{"formula": "SrVO₂(SeO₃)F", "sg": "Pbca, no. 61", "case": "strontium vacancy (Vac_{Sr})", "xc": "r2SCAN with HSE06 band edges", "transition level above valence band (0/-1) [eV]": 1.62, "transition level below conduction band (0/-1) [eV]": 2.86, "transition level above valence band (-1/-2) [eV]": 1.78, "transition level below conduction band (-1/-2) [eV]": 2.70}
{"formula": "Ge2SiAs3", "sg": "C2/m", "case": "C on As's site, site 4i at 0.04 0 0.33", "xc": "HSE06", "transition level above valence band (0/-1) [eV]": 0.04, "transition level below conduction band (0/-1) [eV]": 1.06}